First-principles data

r2SCAN on HSE06 geometries run on GaN, pair made of a scandium-on-gallium substitution and a lithium-on-gallium substitution, charge -1, spin 1/2, about C1 symmetry, nucleus: Ga with 4 N at 1.94 to 1.95 Å, 3.51 Å from the atom with the most spin finished: quadrupole coupling eQVzz/h of ⁶⁹Ga = 1.56 MHz, net spin on the atom (in its Voronoi cell) = -0.002 electrons